DFT results

α-Al2O3 (R-3c), interstitial Fe, charge 0, spin 1, about S6 symmetry, nucleus: Al with 6 O at 1.84 to 1.98 Å, 3.68 Å from the atom with the most spin, mean of 6 alike by DD-PBE0 on HSE06 geometries -> quadrupole coupling eQVzz/h of ²⁷Al -3.41 MHz, net spin on the atom (in its Voronoi cell) 0.001 electrons